DFT results

intermetallic NdIrIn2 (100) surface in Cmcm, #63, terminated by NdIrIn2 over NdIrIn2 by r2SCAN -> tensile surface stress averaged over directions 1.5 N/m
lithium niobate-type ZnGeO3, Al_Zn defect by r2SCAN with HSE06 band edges -> transition level above valence band (+1/0) 3.67 eV, transition level below conduction band (+1/0) 0.01 eV
LaPt in Cmcm, (110) surface, ending in Pt over La by r2SCAN -> outer atoms move out from slab middle (Pt) -0.31 Å
ordered Hf0.5Zr0.5O2 in Pc, #7, Sc_Hf-Si_Hf pair, ordered alloy by HSE06 (remark: the host may rearrange around Sc_Hf–Si_Hf(+1); shallow levels aren't counted) -> highest stable charge 1 e